Simulation summary

Q: What does DFT (PBEsol) give for SrCaAu4As4 in C2/m?
A: The mean distance d_avg of the 4 nearest atoms from the Au site is 2.694 angstrom.

Q: What does DFT (PBE) give for NaAuO2 in C2/m?
A: The mean distance d_avg of the 4 nearest atoms from the Au site is 2.033 angstrom.

Q: What does PBE+D3(BJ) give for Au3Ga3Se5Te in Cm?
A: The mean distance d_avg of the 4 nearest atoms from the Au site is 2.552 angstrom.